DFT results

At the HSE06 level, Co_Hf in hafnon (hafnium orthosilicate) (charge 0, spin 5/2, about Cs symmetry, nucleus: Si with 4 O at 1.58 to 1.66 Å, 3.3 Å from the atom with the most spin) (remark: the isotropic part lacks core polarization) shows a ²⁹Si HFC A_xx (principal value of smallest magnitude) of 5.38 MHz, a ²⁹Si principal hyperfine coupling constant (intermediate in magnitude) of 5.99 MHz and a largest-magnitude principal component of A(²⁹Si) of 6.40 MHz.

At the r2SCAN+rVV10 level, wz-GaN:Mg,Si with 8.33% Mg and 8.33% Si as percentages of all cation sites ((0001) film, in-plane biaxial strain +2%, a single quasi-random Ga40Mg4Si4N48 configuration) shows a Ga effective coordination number of 3.9, a d_mean(Ga), bond length of 1.959 Å, a Mg effective coordination number of 4.0, a d_mean(Mg), bond length of 2.054 Å, a Si effective coordination number of 3.9 and a d_mean(Si), bond length of 1.797 Å.

According to PBEsol, randomly placed Ag atoms on Al sites in NiAl (Pm-3m) (11.8 per 100 lattice sites, or 24% of the Al sites) has a typical d_NN(Ag–Ag) of 2.86 Å, a typical separation of Ag from its nearest Al neighbour of 2.81 Å, a typical separation of Ag from its nearest Ni neighbour of 2.55 Å, a typical d_NN(Al–Al) of 2.86 Å, a typical separation of Al from its nearest Ni neighbour of 2.41 Å and a typical d_NN(Ni–Ni) of 2.73 Å.

According to rev-vdW-DF2, HCHO* dissociation to HCO* and H* on Rh(111) with 1.9 preadsorbed methylcyclopentadienyl groups per nm² (slab cell with a surface area of 1.57 nm²) (remark: this method missed its lab check on clean surfaces' barriers; any barrier to entering the layer is left out) has a transition-state energy relative to the gas-phase reactant of -1.03 eV.

At the harmonic transition-state theory on r2SCAN+rVV10//rev-vdW-DF2 level, MoCl5* + SiI3* → MoCl4* + SiClI3* on Mo/Si-terminated t-MoSi2(110) (remark: the same calculation in rev-vdW-DF2 missed its lab check on barriers) shows a log10 of the forward rate constant in s⁻¹ at 200 °C, per site at unit coverages of 1.4, a log10 of the forward rate constant in s⁻¹ at 300 °C, per site at unit coverages of 3.4, a log10 of the forward rate constant in s⁻¹ at 400 °C, per site at unit coverages of 4.9 and a log10 of the backward rate constant in site⁻¹ s⁻¹ at 300 °C and unit coverages of 2.9.

At the rev-vdW-DF2 level, a bilayer of GaSe-type GaInSe2 (Se-Ga-In-Se from the bottom) on GaSe-type GaInSe2 (Se-In-Ga-Se from the bottom) in AbbA CbbC stacking (stacking notation starts at the bottom, capitals mark anions) (remark: not checked against measurements; sensitive to the choice of valence shells) shows a total energy relative to AbbA BaaB stacking of -9.98 meV per unit cell and a vertical separation between the closest atomic planes of neighboring layers of 3.057 Å.

At the r2SCAN+rVV10 level, tetragonal (P4mm) BaTiO3(001) sandwiched between short-circuited Cr(001) electrodes (16 cation planes thick, ending in TiO2 below and BaO above, bcc Cr strained to fit the film, abrupt single-domain model, polarized away from the top interface, planes counted from the interface that the polarization points away from) (remark: not checked against measurements) shows a layer-averaged cation Bader charge (cation layer 13) of 1.56 e, a layer-averaged cation Bader charge (cation layer 14) of 2.27 e, a layer-averaged cation Bader charge (cation layer 15) of 1.57 e and a layer-averaged cation Bader charge (cation layer 16) of 1.85 e.

According to LDA on rescaled PBEsol geometries, the Co impurity on the (111) surface of platinum (#225) (Co dopant occupying a surface Pt lattice site at the step foot, one dopant per 8.3 Å step length, non-reconstructed (332) vicinal slab, 12.8 Å terraces, close-packed B-step with a triangular microfacet) has a magnetic moment on the Co atom of 2.0 μ_B.

According to PBEsol, N diffusion along the coincidence interface of Rh(111) with Si-terminated 3C-SiC(111) (matched at 4:3 surface cells, rotated by 30°, SiC strained by 0.7% and 0.7%) (remark: the same calculation in r2SCAN missed its lab check; an idealized interface) has an activation energy Q for diffusion parallel to [-101], incl. any defect formation of 1.66 eV, an activation energy Q for diffusion parallel to [1-21], incl. any defect formation of 1.66 eV, a change in diffusion activation energy from bulk to boundary (direction of lowest activation energy) of 0.26 eV and a difference between grain-boundary and bulk activation energies plus segregation energy (lowest-barrier direction) of -0.57 eV.

At the r2SCAN+rVV10 level, the reaction O-H* + SiH3Me → O-SiH2Me* + H2 (first ligand exchange) on α-cristobalite SiO2(101) with a single-silanol density of 4.9 nm⁻² (A_cell = 1.63 nm²) (remark: this method missed its lab check on barriers) shows a barrier height ΔE‡ referenced to the adsorbed reactant state of 1.61 eV, a barrier height measured from the separated reactants of 1.29 eV, a backward activation energy from the adsorbed product complex of 2.29 eV and an effective barrier with desorption included (largest climb from any state to a later one along the reaction path) of 1.61 eV.

According to r2SCAN on HSE06 geometries, La_Hf–La_Hf in monoclinic hafnium dioxide (#14) (charge -1, spin 1/2, about C1 symmetry, nucleus: O with 3 Hf at 2.06 to 2.13 Å, 2.51 Å from the atom with the most spin) (remark: this charge is never the stable one; the sign means little, as η is near 1) has an electric quadrupole interaction constant eQV_zz/h of O-17 of -1.39 MHz.

According to B3LYP-D4/C-PCM, the third transition state for cleavage of the Si–O bond in the SiO2 cluster model SiF3-OSi(OH)3 by OH⁻ in aqueous solution (2 further explicit waters, etchant at 1 mol/L, associative path; at this point: Si-O breaks and 2 H transfers) has a Si-O bond distance (bond to the leaving group) of 1.876 Å and an imaginary frequency magnitude of 586 cm-1.